Formula & Space group & Method & Atomic volume [Å^3/atom] \\
\hline
SiSe & Cmc21 & HSE06 hybrid DFT & 27 \\
La2H4Se & R-3m & r2SCAN meta-GGA & 15 \\
spinel In2ZnO4 & - & GGA-PBEsol & 13 \\
ScMoO4 & C2/m & r2SCAN meta-GGA & 11 \\
WFeN2 & P63/mmc & r2SCAN meta-GGA & 10 \\
Ir2B3 & P63/mmc & r2SCAN meta-GGA & 10 \\
SnBe8Ge7As4P12 & P1 & r2SCANh & 18 \\
Ba4Mo3O10 & I4/mmm & HSE06 hybrid DFT & 14 \\
TiScN2 & R-3m & r2SCAN meta-GGA & 10 \\
TlLi3Cl6 & C2/m & r2SCAN meta-GGA & 22 \\
Tb2Ti2O7 & Fd-3m & r2SCAN meta-GGA & 12 \\
Ta6O & C2/m & r2SCAN meta-GGA & 16 \\
α-PtO2 & P-3m1 & optB86b-vdW & 12 \\
BiSc2Te & R-3m & r2SCAN+rVV10 & 26 \\
Ta3ZrN6 & Pmc21 & r2SCAN meta-GGA & 10 \\
Ag2BeSnS4 & I-4 & r2SCAN+rVV10 & 21 \\